Computed values

Within r²SCAN+rVV10, RbSrCl3 in Pm-3m is found to have a mean electron mass of 0.46 electron masses.
Within r2SCAN, RbCON₄H in No. 2 is found to have a mean electron mass of 4.00 electron masses.
SrCa₂MnBr₈ in No. 10 was studied in r²SCAN+U+rVV10, where its mean electron mass equals 4.60 electron masses.
Within r²SCAN+rVV10, KIBrF in No. 160 is found to have a mean electron mass of 0.67 electron masses.
C₃₄H₃₂N₂S₂ in No. 2 was studied in r²SCAN+rVV10, where its mean electron mass equals 1.30 electron masses.
Within r2SCAN, Nb2Ru2SbAs in Pm is found to have a mean electron mass of 0.32 electron masses.
BaRhH₃ in No. 20 was studied in r2SCAN, where its mean electron mass equals 0.36 electron masses.
Within r²SCAN+rVV10, C₁₃H₂₂N₂O in No. 2 is found to have a mean electron mass of 13.00 electron masses.
Within r²SCAN+rVV10, Cs₂CuCl₇ in No. 139 is found to have a mean electron mass of 0.66 electron masses.
Within r2SCAN, MgAs4 in P41212 is found to have a mean electron mass of 1.30 electron masses.
BaAs₂F₈ in No. 12 was studied in r²SCAN+rVV10, where its mean electron mass equals 1.80 electron masses.
Ag₂HgSnSeS₃ in No. 8 was studied in r²SCAN+rVV10, where its mean electron mass equals 0.08 electron masses.
Within r²SCAN+rVV10, Rb₂HoBiS₄ in No. 10 is found to have a mean electron mass of 0.45 electron masses.
Rb2Pb4O7 in P-1 was studied in r2SCAN, where its mean electron mass equals 0.87 electron masses.
TaRuAs in No. 216 was studied in r2SCAN, where its mean electron mass equals 0.33 electron masses.
Within r2SCAN, TlSn(SO₄)₂ in No. 148 is found to have a mean electron mass of 13.00 electron masses.
Tl2TiBrCl5 in I4mm was studied in r²SCAN+rVV10, where its mean electron mass equals 2.20 electron masses.
MgZn₂TeO₆ in No. 15 was studied in r2SCAN, where its mean electron mass equals 0.36 electron masses.
Within r2SCAN, BaBeAsH in No. 129 is found to have a mean electron mass of 0.43 electron masses.
CsP in No. 19 was studied in r²SCAN+rVV10, where its mean electron mass equals 0.63 electron masses.
C₁₂H₁₂Br₂CdN₄O₆ in No. 43 was studied in r²SCAN+rVV10, where its mean electron mass equals 16.00 electron masses.
C₁₆H₂₀FeN₁₄S₂ in No. 2 was studied in r²SCAN+rVV10, where its mean electron mass equals 22.00 electron masses.
C22H30MgO10 in P-1 was studied in r²SCAN+rVV10, where its mean electron mass equals 6.40 electron masses.
Within r2SCAN, TlBa₂InO₅ in No. 46 is found to have a mean electron mass of 0.29 electron masses.